Simulation summary

formula & space group & system & functional & remark & result & lab value \\
\hline
ilmenite-type LiNbO$_{3}$ & - & Nb-site Pb, sublattice concentration 1/8 & r2SCANh & - & calculated width of the largest electronic gap close to E$_{F}$ 3.318 eV; calculated gap between the highest occupied and lowest unoccupied levels 0.000 eV; total spin magnetic moment of the cell 1 μ_B; highest spin magnetic moment among all atomic sites 0.156 μ_B & undoped LiNbO3 (trigonal, R3c): band gap 4.2 eV (single crystal) \\
Si$_{2}$CN$_{4}$ & Aea2 & Si-site Ni, 12.5% Ni-doped & hybrid DFT (HSE06) & - & calculated width of the largest electronic gap close to E$_{F}$ 2.737 eV; calculated gap between the highest occupied and lowest unoccupied levels 0.321 eV; total spin magnetic moment of the cell 4 μ_B; highest spin magnetic moment among all atomic sites 1.909 μ_B & - \\
GeSe$_{2}$ & C2/m & Se-site Te, sublattice concentration 1/24 & DFT (LDA) & - & calculated width of the largest electronic gap close to E$_{F}$ 0.636 eV; calculated gap between the highest occupied and lowest unoccupied levels 0.636 eV & undoped GeSe2 (amorphous): optical gap 2.18 eV (298 K, Tauc gap) \\
brownmillerite-type Ca$_{2}$Al$_{2}$O$_{5}$ & - & Al-site Ta (4-fold site), sublattice concentration 1/8 & hybrid DFT (HSE06) & doubtful & calculated width of the largest electronic gap close to E$_{F}$ 2.627 eV & - \\
monoclinic HfO2 & P21/c & Mg substituting for Hf, 25% Mg & DFT (r2SCAN) & - & calculated width of the largest electronic gap close to E$_{F}$ 3.670 eV; calculated gap between the highest occupied and lowest unoccupied levels 0.000 eV & undoped HfO2 (monoclinic, P21/c): band gap 5.8 eV \\
Ca$_{2}$NiN$_{2}$ & I4/mmm & N-site O, sublattice concentration 1/12 & r2SCANh & - & calculated width of the largest electronic gap close to E$_{F}$ 1.495 eV; calculated gap between the highest occupied and lowest unoccupied levels 1.495 eV; total spin magnetic moment of the cell 1 μ_B; highest spin magnetic moment among all atomic sites 1.239 μ_B & - \\
LiAcSbH & P3m1 & neutral O in an interstitial position, supercell of 32 atoms & BLYP & - & calculated width of the largest electronic gap close to E$_{F}$ 1.319 eV; calculated gap between the highest occupied and lowest unoccupied levels 1.319 eV & - \\
InAl$_{6}$Sb$_{7}$ & R3m & neutral Al vacancy (site 6 of 6), supercell of 42 atoms & DFT (r2SCAN) & doubtful: the moment doesn't fit the electron count, so bands are partly filled on this k-mesh & calculated width of the largest electronic gap close to E$_{F}$ 0.629 eV; calculated gap between the highest occupied and lowest unoccupied levels 0.000 eV & - \\